Calculated properties

DFT-r2SCAN gives CaLaAl₂Si₂ (space group P6̄m2, No. 187) a mass per unit volume of 3.52 g/cc, an energy above the convex hull of competing phases of 24 meV atom⁻¹, an energy of cohesion of 4.33 eV per atom and a density of states at the Fermi level of 0.40 per eV per atom.
r2SCAN+rVV10 predicts that Sr₄LaAsSe₄ (space group P4₂/m, No. 84) has a mass per unit volume of 4.83 g/cc, an energy above the convex hull of competing phases of 18 meV atom⁻¹ and an energy of cohesion of 4.85 eV per atom.
DFT-r2SCAN predicts that PbTcO₃ (space group C2/c, No. 15) has a mass per unit volume of 9.03 g/cc, an energy above the convex hull of competing phases of 33 meV atom⁻¹ and an energy of cohesion of 5.00 eV per atom.
DFT-r2SCAN predicts that BaYPt₄ (space group R3̄m, No. 166) has a mass per unit volume of 13.91 g/cc, an energy above the convex hull of competing phases of 30 meV atom⁻¹, an energy of cohesion of 5.81 eV per atom and a density of states at the Fermi level of 0.56 per eV per atom.